LiNbO2 (P63/mmc), -2% biaxial strain in the (10-10) plane | SOGGA | calculated band gap: 1.49 eV
HfGa2Al (I4/mmm) | HSE06 | calculated band gap: 0.00 eV
VZr3Ti2N6 (P-3m1), with the lattice vectors of HfZr3Ti2N6 | HSE06 | calculated band gap: 0.00 eV
BaHfV2O8 (P-3m1) | TPSSh | calculated band gap: 4.12 eV
Ba2HgSOBr2 (Cm) | r²SCAN | calculated band gap: 3.13 eV
HfZrTiO6 (P3m1) | HSE06+D3(BJ) | calculated band gap: 3.81 eV
LaMg4Ge3 (P4/mmm), with the lattice vectors of SrMg4Ge3 | HSE06 | calculated band gap: 0.00 eV
SrCaAu2Ga2 (P-3m1) | HSE06 | calculated band gap: 0.00 eV